isolated slab of 8 cation layers cleaved from bulk α-Al2O3 (corundum, R-3c) along the (0001) plane, indexed with a = 4.8 Å, b = 4.8 Å, c = 13.0 Å, coverage of 1 HF per 20 Å² on each surface by r2SCAN+rVV10 (remark: not checked against measurements) → longitudinal surface stress along the 4.75 Å edge of the surface cell (negative if compressive) -3.10 N/m, surface stress in the in-plane direction orthogonal to the 4.75 Å edge of the surface cell (positive values tensile) -2.00 N/m, abs. shear surface stress (along the 4.75 Å cell axis) 0.43 N/m